Computed values

Formula; Symmetry; Functional; Remark; Heat of formation [eV atom⁻¹]
ZnPdRhAl; F-43m; WC; -; -0.76
Ba2SnO4 (barium orthostannate); Fddd; optB88-vdW; -; -2.56
Zr4TaAl; Amm2; AM05; doubtful: it includes the strain energy of another functional's geometry; -0.09
InCsTe2; C2; r2SCAN meta-GGA; -; -0.88
Ag2In2GeO6; C2/m; MACE-MPA-0+D3(BJ) (machine-learned potential); -; -1.33
Ag4SSe; P4mm; DFT (PBEsol); -; -0.02
In2Rh; I4/mcm; r2SCAN meta-GGA; doubtful; -0.42
ordered TiNbSe0.25S0.75; I4mm; rVV10; -; -0.89
ordered Ga1.75Al0.25NP; P3m1; r2SCAN-L; -; -0.38
AlGaIrCa; R3m; OFR2; doubtful: it includes the strain energy of another functional's geometry; -0.63
Al2Zn3; I4/mmm; DFT (PBEsol); -; 0.02
YInS2; P63/mmc; DFT (PBEsol); -; -1.44
FeNbF6; Fm-3m; DFT-LDA; -; -2.83
Sc3Rh2Zn; P4/mmm; DFT-LDA; -; -0.81
InSb2GaAlAs5; Cm; HSE06 hybrid DFT; -; -0.10
TiTa2Mg; P4/mmm; optB88-vdW; -; 0.17
Nb2BAs; P6_3/mmc; r2SCAN meta-GGA; -; -0.80
TaHfBa2O6; P4/mmm; MACE-MPA-0 (machine-learned potential); -; -3.25
SnAg2Au2Sb; I4mm; LAK; doubtful: it includes the strain energy of another functional's geometry; 0.07
Co4AlTa; F-43m; PET-OMat-S (machine-learned potential); -; -0.26
ordered Ba2GeSe0.5S3.5; P1; HSE06 hybrid DFT; -; -1.62
B2Al4N5As; P3m1; r2SCAN meta-GGA; -; -0.87
ordered LiBa0.5Ca0.5Sb0.75As0.25; Cm; DFT-LDA; doubtful: it includes the strain energy of another functional's geometry; -1.01
NbRu2Al; Fm-3m; vdW-DF3-opt1; -; -0.64